First-principles data

With r2SCAN meta-GGA, we obtain for IrMg$_2$O$_4$ in Imma, no. 74 a density ρ of 6.56 g cm⁻³, an energy above the convex hull of competing phases of 77 meV per atom and a cohesive energy of 5.16 eV per atom. Calculations on HgI$_3$Li in P1, no. 1 with r2SCAN+rVV10 yield a density ρ of 5.30 g cm⁻³, an energy above the convex hull of competing phases of 24 meV per atom and a cohesive energy of 2.07 eV per atom. Calculations on AlC$_2$Si in P$\bar{3}$m1, no. 164 with r2SCAN meta-GGA yield a density ρ of 3.10 g cm⁻³, an energy above the convex hull of competing phases of 229 meV per atom and a cohesive energy of 5.89 eV per atom. With r2SCAN meta-GGA, we obtain for RuB in I41md a density ρ of 9.18 g cm⁻³, an energy above the convex hull of competing phases of 80 meV per atom, a cohesive energy of 6.52 eV per atom and a DOS at the Fermi level of 0.61 per eV per atom. Calculations on Br$_5$I$_{14}$Na$_2$O$_{14}$RhY$_{14}$ in P$\bar{1}$, no. 2 with r2SCAN meta-GGA yield a density ρ of 4.84 g cm⁻³, an energy above the convex hull of competing phases of 77 meV per atom and a cohesive energy of 5.25 eV per atom. Calculations on Ag$_2$Mo$_3$Ni$_2$O$_{12}$ in P2$_1$2$_1$2$_1$, no. 19 with r2SCAN+U yield a density ρ of 5.22 g cm⁻³ and an energy above the convex hull of competing phases of -2 meV per atom. With r2SCAN meta-GGA, we obtain for yttrium platinum borocarbide in I4/mmm, no. 139 a density ρ of 11.04 g cm⁻³, an energy above the convex hull of competing phases of 63 meV per atom, a cohesive energy of 6.59 eV per atom and a DOS at the Fermi level of 0.37 per eV per atom. Calculations on Ti4Pt2B9 in P3m1 with r2SCAN meta-GGA yield a density ρ of 7.94 g cm⁻³, an energy above the convex hull of competing phases of 120 meV per atom, a cohesive energy of 6.55 eV per atom and a DOS at the Fermi level of 0.17 per eV per atom. Calculations on LiZr4Zn7 in P2/m with r2SCAN meta-GGA yield a density ρ of 6.90 g cm⁻³, an energy above the convex hull of competing phases of 24 meV per atom, a cohesive energy of 3.20 eV per atom and a DOS at the Fermi level of 0.36 per eV per atom. Calculations on Mg17Cd5Be2Te23 in Amm2 with r2SCAN+rVV10 yield a density ρ of 4.21 g cm⁻³ and a cohesive energy of 3.01 eV per atom. Calculations on Ba$_4$Mn$_4$MoO$_{28}$P$_7$ in P1, no. 1 with r2SCAN+U yield a density ρ of 4.37 g cm⁻³ and an energy above the convex hull of competing phases of 60 meV per atom. Calculations on Ni6SiTe2 in I4mm with r2SCAN+rVV10 yield a density ρ of 8.43 g cm⁻³, an energy above the convex hull of competing phases of 44 meV per atom, a cohesive energy of 4.63 eV per atom and a DOS at the Fermi level of 0.52 per eV per atom. Calculations on MgNbRhZn in F-43m with r2SCAN meta-GGA yield a density ρ of 7.77 g cm⁻³, an energy above the convex hull of competing phases of 126 meV per atom and a cohesive energy of 4.05 eV per atom. With r2SCAN meta-GGA, we obtain for SnGe2Si in Pna21 a density ρ of 4.92 g cm⁻³ and a cohesive energy of 3.87 eV per atom. Calculations on B$_6$Ba$_2$BrCo$_6$Gd$_2$ in I4/mmm, no. 139 with r2SCAN meta-GGA yield a density ρ of 7.13 g cm⁻³, an energy above the convex hull of competing phases of 27 meV per atom, a cohesive energy of 5.21 eV per atom and a DOS at the Fermi level of 0.40 per eV per atom. With r2SCAN meta-GGA, we obtain for Mn8CoNiPt6 in Cmmm a density ρ of 12.79 g cm⁻³, an energy above the convex hull of competing phases of 37 meV per atom, a cohesive energy of 4.93 eV per atom and a DOS at the Fermi level of 0.27 per eV per atom. With r2SCAN meta-GGA, we obtain for B2 HfCo in Pm-3m a density ρ of 12.39 g cm⁻³, a cohesive energy of 5.96 eV per atom and a DOS at the Fermi level of 0.378 per eV per atom. Calculations on BaCo$_2$Si$_2$ in I4/mmm, no. 139 with r2SCAN meta-GGA yield a density ρ of 5.54 g cm⁻³, an energy above the convex hull of competing phases of 24 meV per atom, a cohesive energy of 4.57 eV per atom and a DOS at the Fermi level of 0.29 per eV per atom. Calculations on Cs2MgAgAs (cesium magnesium silver arsenide) in Cmcm with r2SCAN meta-GGA yield a density ρ of 4.42 g cm⁻³, a cohesive energy of 2.22 eV per atom and a DOS at the Fermi level of 0.07 per eV per atom. Calculations on B$_2$C$_4$CsN in Amm2, no. 38 with r2SCAN meta-GGA yield a density ρ of 3.04 g cm⁻³, an energy above the convex hull of competing phases of 35 meV per atom, a cohesive energy of 6.48 eV per atom and a DOS at the Fermi level of 0.02 per eV per atom. With r2SCAN+rVV10, we obtain for GaInLi$_2$Se$_6$Si$_2$Te$_2$ in P1, no. 1 a density ρ of 4.33 g cm⁻³, an energy above the convex hull of competing phases of 25 meV per atom and a cohesive energy of 3.55 eV per atom. Calculations on AsGeHf in P4/nmm, no. 129 with r2SCAN meta-GGA yield a density ρ of 9.78 g cm⁻³, an energy above the convex hull of competing phases of 54 meV per atom, a cohesive energy of 5.08 eV per atom and a DOS at the Fermi level of 0.31 per eV per atom. Calculations on Cd3GeTe4 in I-42m with r2SCAN+rVV10 yield a density ρ of 5.39 g cm⁻³ and a cohesive energy of 2.55 eV per atom. Calculations on Sc2HfFe5Co in R-3m with r2SCAN meta-GGA yield a density ρ of 7.72 g cm⁻³, an energy above the convex hull of competing phases of 13 meV per atom, a cohesive energy of 4.96 eV per atom and a DOS at the Fermi level of 0.41 per eV per atom.